DFT results

simulated AlIn3Sb4 by VASP (mBJ) -> log10 of the direct electron Auger coefficient Cn -29.28 cm⁶/s, log10 of the direct hhe Auger coefficient -29.19 cm⁶/s, energy of the lowest X or L valley above the Γ valley 0.324 eV
Ga3InAs4 with +1.4% applied strain by golden rule with model ε(q) on k·p from HSE with spin-orbit coupling, exact exchange interpolated by composition -> log10 of the direct electron Auger coefficient Cn -30.43 cm⁶/s, log10 of the direct hhe Auger coefficient -28.08 cm⁶/s
InAs with +0.8% applied strain by golden rule with model ε(q) on k·p from HSE with spin-orbit coupling, exact exchange interpolated by composition -> log10 of the direct electron Auger coefficient Cn -26.54 cm⁶/s, log10 of the direct hhe Auger coefficient -27.64 cm⁶/s
GaIn3As3Sb with −1.2% applied strain by golden rule with model ε(q) on k·p from HSE with spin-orbit coupling, exact exchange interpolated by composition -> log10 of the direct electron Auger coefficient Cn -26.36 cm⁶/s, log10 of the direct hhe Auger coefficient -26.26 cm⁶/s
GaInSb2 with −2% applied strain by VASP (HSE06, coarse mesh) -> log10 of the direct electron Auger coefficient Cn -27.13 cm⁶/s, log10 of the direct hhe Auger coefficient -26.14 cm⁶/s, energy of the lowest X or L valley above the Γ valley 0.231 eV
GaIn3As4 with +2% applied strain by golden rule with model ε(q) on k·p from HSE with spin-orbit coupling, exact exchange interpolated by composition -> log10 of the direct electron Auger coefficient Cn -26.74 cm⁶/s, log10 of the direct hhe Auger coefficient -27.61 cm⁶/s
In4As3Sb at −1.5% strain by VASP (HSE06, coarse mesh) -> log10 of the direct electron Auger coefficient Cn -25.52 cm⁶/s, log10 of the direct hhe Auger coefficient -25.81 cm⁶/s, energy of the lowest X or L valley above the Γ valley 0.911 eV
Ga3InSb4 with −1.7% applied strain by VASP (mBJ) -> log10 of the direct electron Auger coefficient Cn -28.23 cm⁶/s, log10 of the direct hhe Auger coefficient -26.93 cm⁶/s, energy of the lowest X or L valley above the Γ valley 0.241 eV
Ga2In2As3P with +1.9% applied strain by VASP (mBJ) -> log10 of the direct electron Auger coefficient Cn -30.31 cm⁶/s, log10 of the direct hhe Auger coefficient -28.75 cm⁶/s, energy of the lowest X or L valley above the Γ valley 0.459 eV